DFT results

Formula; Symmetry; System; Method; Remark; Result
single H trapped at an O vacancy in amorphous Ga–Sn–O with an Ga:Sn cation ratio of 1:1; -; H bound to a pair of Ga atoms at distances of 1.64 and 1.81 Å, q = 0, no O closer to H than the one at 2.51 Å; r²SCAN; a learned potential made the glass; Bader charge of H -0.47 e
iridium; No. 225; cleavage through a sheet of interstitial H in the (111) plane, H in the uncleaved crystal, H areal density 7.82 nm⁻², i.e. 1 per 2 primitive 2D cells, uncharged cell, interlayer spacing 2.22 Å at the cut; r²SCAN; -; "Bader charge of H -0.01 e; shortest H-Ir distance 1.948 Å"
single H trapped at an O vacancy in amorphous Sn–Zn–O with an Sn:Zn cation ratio of 2:1; -; H bound to a pair of Zn atoms at distances of 1.59 and 1.75 Å, q = 0, no O closer to H than the one at 2.52 Å; r²SCAN; a learned potential made the glass; Bader charge of H -0.41 e
Ta; P42/mnm; H migration by the interstitial mechanism, at the highest saddle for diffusion along [001], H next to 3 Ta; r²SCAN; -; "Bader charge of H -0.68 e; Bader volume of H 4.6 Å³"
single H trapped at an O vacancy in amorphous In–Nb–O with an In:Nb cation ratio of 5:1; -; q = 0, d(H–In) = 1.77 Å, d(H–Nb) = 1.96 Å, d_min(H···O) = 2.17 Å; r²SCAN; a learned potential made the glass; Bader charge of H -0.40 e
added hydrogen atom in amorphous Ta75Si25; -; single supercell, highest TS on the easiest percolation path, d(Ta) = 1.85, 1.89, 1.91 Å; r²SCAN; a learned potential made the glass; "Bader charge of H -0.64 e; rough partial volume of H 2.7 Å³; largest displacement of a host atom (one of Ta) 0.17 Å"
single H trapped at an O vacancy in amorphous In–W–O with an In:W cation ratio of 5:1; -; q = 0, d(H–In) = 1.90 Å, d(H–W) = 1.96 Å, d_min(H···O) = 2.47 Å; r²SCAN; a learned potential made the glass; Bader charge of H -0.48 e
single H trapped at an O vacancy in amorphous In–Si–O with an In:Si cation ratio of 5:1; -; q = 0, d(H–Si) = 1.51 Å, d(H–In) = 2.24, 2.28 Å, nearest H···O = 2.44 Å; r²SCAN; a learned potential made the glass; Bader charge of H -0.73 e